Calculated properties

| compound | system | theory | remark | result |
|---|---|---|---|---|
| H interstitial in a W(110)/monoclinic HfO₂(010)/W(110) stack | within the electrode, d = 3.8 Å from interface 1, 9.4×10¹³ cm^-2 | r2SCAN meta-GGA | one site in one model | length of the H atom's shortest bond, to W 1.85 Å; Bader charge of the H atom -0.58 e |
| interstitial H in a stack of amorphous Al2O3 between W(110) electrodes | 1.1 Å from the electrode's outer plane at interface 1, 8.8×10¹³ per cm² | r2SCAN meta-GGA | one site in one model | length of the H atom's shortest bond, to W 1.88 Å |